Calculated properties

DFT (r2SCAN) run on Y3NiAlS7 [P63], P substituting for S (site 3 of 3), 1 in 14 finished: highest spin magnetic moment among all atomic sites = 1.206 μB
r2SCAN+D3(BJ) run on orthorhombic BaMo2F8 [Immm] (remark: not the ground state) finished: conduction-band effective mass = 0.82 mₑ
AK13 run on PbCl2-type CaF2, neutral hydrogen interstitial (H_i), 24 atoms per supercell finished: calculated width of the largest electronic gap close to EF = 4.515 eV, calculated HOMO-LUMO energy gap ΔEHL = 4.515 eV [lab value: undoped CaF2 (fluorite, Fm-3m): band gap 12.0 eV]
GW (G0W0@HSE06) run on rhombohedral ordered GeSe0.5Te0.5 [R3m], neutral vacant tellurium site (VTe), 28 atoms per supercell finished: calculated HOMO-LUMO energy gap ΔEHL = 0.171 eV
HSEsol run on orthorhombic WInO4(010) surface [Cmmm], slab thickness = 14.1 Å (remark: doubtful: it includes the strain energy of another functional's geometry) finished: surface energy per unit area = 0.89 J/m²
DFT (LDA) run on ScInSnF6 [P3], sheet, 1 layer (remark: doubtful) finished: IP = 8.11 eV
vdW-DF2 run on Ti4AlSb [C2/m], (110) surface, 13.6 Å film finished: electron work function = 3.49 eV
DFT (PBEsol) run on Pt2Ni [I4/mmm], (001) surface, 16.5 Å film finished: surface energy per unit area = 2.05 J/m²